{"formula": "(0001) face of α-quartz (SiO2), originally adsorbate-free and capped by Si-O-Si bridges, with 3.5 × 10¹⁴ O atoms/cm² each replaced by 2 Cl", "case": "surface unit cell of 1.44 nm²", "xc": "r2SCAN+rVV10", "remark": "a rebuilt layer, which a real surface needn't reach", "lowest unoccupied level of the slab's upper half (relative to vacuum) [eV]": -1.52}